First-principles data

Compound  Symmetry  Case  Method  Remark  Semilocal ionisation energy [eV]  Semilocal electron affinity [eV]
ZnBeSi$_{2}$N$_{4}$  #7  (010) facet, atoms: as cut  r²SCAN+rVV10  -  6.56  1.49
CsGdHgTe$_{3}$  #63  (100) facet, atoms: as cut, against: InP  r²SCAN+rVV10  a learned potential puts a cut that couldn't be used 0.06 J/m² lower  4.39  3.05
Ba$_{2}$Ta$_{2}$O$_{7}$  #71  (001) facet  r²SCAN+rVV10  -  4.85  2.15
ScGaO$_{3}$  #12  (100) facet  r²SCAN+rVV10  -  6.70  2.52
T2-MgAl$_{2}$C$_{2}$  -  (11$\bar{2}$0) facet  r²SCAN+rVV10  -  4.77  2.68
InAsO$_{3}$  #148  (0001) facet  r²SCAN+rVV10  -  6.13  2.83
GaAlSb2  I-42d  (110) surface  r²SCAN+rVV10  -  4.86  3.76
Mg$_{3}$Te$_{2}$Se  #36  (100) facet  r²SCAN  -  6.31  3.20
Bi$_{3}$SbO$_{7}$  #2  (102) facet  r²SCAN  -  6.41  3.57
Pb4SnTeS4  R3m  (10-110) surface, against: TiO2  r²SCAN+rVV10  -  3.96  3.68
magnesium metastannate  #63  (001) facet, atoms: as cut  r²SCAN+rVV10  from the mean of two faces 1.9 eV apart  5.85  3.01
trigonal caesium bismuth bromide  -  (0001) facet, against: water  r²SCAN+rVV10  the crystal distorts in a learned potential  6.26  3.50
alpha-SrSiO3  C2/c  (10-1) surface, against: Si  r²SCAN  -  7.20  1.87
Ba$_{2}$SeO$_{5}$  #62  (001) facet  r²SCAN  the crystal distorts in a learned potential  5.75  2.31
ordered Mg$_{0.8}$Cd$_{0.2}$Te  #82  (120) facet, against: water  r²SCAN+rVV10  -  6.04  3.37
Ga3SiCN3  Pmn21  (010) surface, against: TiO2  r²SCAN+rVV10  -  5.83  2.98
Sr$_{3}$Ga$_{2}$O$_{6}$  #4  (100) facet  r²SCAN+rVV10  from the mean of two faces 0.7 eV apart  4.45  0.82
ordered Mg$_{0.25}$Hg$_{0.75}$S  #215  (110) facet  r²SCAN+rVV10  -  6.12  5.35
RbBiZnTe$_{3}$  #63  (130) facet  r²SCAN+rVV10  -  4.65  4.05
chalcopyrite copper aluminium disulphide  -  (110) facet, atoms: as cut  r²SCAN+rVV10  -  4.95  2.72